Calculated properties

CsAl(CN2)2 (space group Fdd2), no spin by r²SCAN => energy of formation -0.62 eV/atom
Hf3Al2Ge2 (space group Immm) by GGA-PBEsol => energy of formation -0.49 eV/atom
RbBaIn2(PO4)3 (space group P213) by HSE => energy of formation -2.39 eV/atom
Sm2IrO6 (space group I41/a) by r²SCAN => energy of formation -2.39 eV/atom
Li5Pd2As (space group P4/mmm) by r²SCAN => energy of formation -0.51 eV/atom
TlAgGeTe3 (space group Cmcm), no spin by r²SCAN => energy of formation -0.08 eV/atom
MnPdCu6 (space group Fm-3m) by r²SCAN => energy of formation -0.04 eV/atom
CuCl2 (space group Pnnm) by r2SCAN+rVV10 => energy of formation -0.80 eV/atom; vs measured: CuCl2 (C2/m): formation enthalpy = -53.4 kcal/mol, or -0.772 eV/atom (291 K)
As3Se2 (space group R-3m) by r2SCAN+rVV10 => energy of formation -0.02 eV/atom
In3Ir5S12 (space group C2/c) by r2SCAN+rVV10 => energy of formation -0.58 eV/atom
InSbS3 (space group Pnma) by r2SCAN+rVV10 => energy of formation -0.56 eV/atom
BS (space group C2/m) by optB86b-vdW => energy of formation -0.47 eV/atom